Calculated properties

Crystal, Space group, Case, Method, Remark, Result, experiment
TaC, P63mc, "neutral vacancy on the Ta sublattice (site 2 of 2), 32 atoms per supercell", PBE, -, mean outward shift of the defect site's first shell of neighbours 0.222 Å; largest shift of a host atom 0.665 Å, -
Ge5Si, P3m1, "substitutional P impurity at the Si site (site 2 of 2), 1 out of 6", SevenNet-0 (machine-learned potential), -, substitution energy 0.06 eV, -
FeSi-type PtAl(001) surface, -, film thickness 9.8 Å, PBEsol, -, work function 4.60 eV, -
Sb4Se3Te3, P-1, -, r2SCAN, -, lattice constant a 4.176 Å; lattice constant b 7.231 Å; lattice constant c 10.61 Å, -
HfTiSe2Te2, P3m1, -, PBEsol, doubtful: it includes the strain energy of another functional's geometry, formation energy -0.99 eV/atom, -
In4Se3S, Cm, "2D sheet, 2-layer slab", PBE+D3, doubtful, ionization potential 5.66 eV, -
LiBeAs, P4/nmm, "neutral vacancy on the As sublattice, 48 atoms per supercell", r2SCAN, doubtful, net spin moment of the cell 0.921 μB, -
wurtzite MgO(10-10) surface, P63mc, film thickness 14.3 Å, PBEsol, -, surface energy 1.41 J/m2, "MgO (Fm-3m): mean surface energy = 1.15 J/m² (surface enthalpy, heat of solution)"
Ni3Fe, Pmmn, "(100) surface, 8.1 Å film", EAM (force field), -, surface energy 1.57 J/m2, -
AgCuIn4(100) surface, I422, film thickness 10.3 Å, PBE+D3(BJ), doubtful: it includes the strain energy of another functional's geometry, surface energy 0.89 J/m2, -
HfZrO4, -, "(010)-cut slab, ~7 Å slab cut parallel to the {100} planes of the tetragonal parent structure", revTPSS, -, electron affinity 2.11 eV, -
Zn5Se4Te(100) surface, I-4m2, film thickness 6.2 Å, PBE, -, ionization potential 5.34 eV, -
VMo3Co4Si4, P-43m, -, PBE, -, volume 14.0 Å³/atom, -
rammelsbergite (NiAs2), -, "(100) facet, film thickness 7.0 Å", r2SCAN, -, work function 4.91 eV, -
NbMo(010) surface, Cmmm, film thickness 6.9 Å, AM05, -, work function 4.19 eV, -
wolframite-type MnMoO4, P2/c, "V substituting for Mo, 1 in 4", RPBE+U, doubtful, net spin moment of the cell 0.126 μB; largest spin moment on one atom 4.354 μB, -
Cs4BrCl3, Im-3m, -, HSE06@PBE, -, calculated band gap 6.31 eV, -
Ga2Al3As4Sb(11-20) surface, R3m, film thickness 8.1 Å, PBEsol, -, calculated smallest direct gap 1.206 eV, -
WMoO4, Cmmm, -, PBEsol, -, formation energy -1.98 eV/atom, -
dhcp Pd(10-10) surface, -, film thickness 9.5 Å, RPBE, -, work function 4.99 eV, "Pd (Fm-3m): work function = 5 eV (polycrystal, outgassed and annealed at high temperature in high vacuum)"
SnGeSi, P3m1, -, PBEsol, -, density of states within about 0.4 eV of the Fermi level 0.088 states/eV per atom, -
Li2RuSb2, Cmcm, "Sn substituting for Sb, 25% Sn", PBEsol, doubtful, lattice constant a 6.118 Å; lattice constant b 13.45 Å; lattice constant c 5.075 Å; mean distance from the doped site to its 10 nearest neighbours 3.042 Å; change in volume per atom -0.121 %, -
Li2CaSi(110) surface, P4/mmm, film thickness 5.0 Å, PBEsol+D3(BJ), doubtful: it includes the strain energy of another functional's geometry, surface energy 0.72 J/m2, -
thortveitite-type Cd2As2O7(110) surface, C2/m, film thickness 5.6 Å, HSE06@PBE, -, ionization potential 8.82 eV, -
InGa3As4, R3m, -, PBEsol, -, lattice constant a 4.092 Å; lattice constant c 40.18 Å, -
tetragonal SiS2(110) surface, -, film thickness 7.6 Å, TPSS, -, ionization potential 6.85 eV, -
AlCu, R-3m, -, PBE, -, density of states within about 0.4 eV of the Fermi level 0.344 states/eV per atom, -
Zn2Sn2AsP3, C2, -, r2SCAN, -, volume 23.2 Å³/atom, -
AlBN2, Pmc21, -, PBEsol, -, mean electronic relative permittivity 4.843; long-wavelength refractive index (mean over directions) 2.201, -
AuCrO2(11-20) surface, R-3m, film thickness 4.6 Å, PBE, -, electron affinity 4.27 eV, -
PdSe2(111) surface, Pa-3, film thickness 10.9 Å, PBE, -, density of states within about 0.2 eV of the Fermi level 0.706 states/eV per atom, -
Cu2CaO2, I41/amd, "substitutional N impurity at the O site, 12.5% N doping", PBE, -, lattice constant c 9.606 Å; mean distance from the doped site to its 2 nearest neighbours 1.838 Å; change in volume per atom -0.107 %, -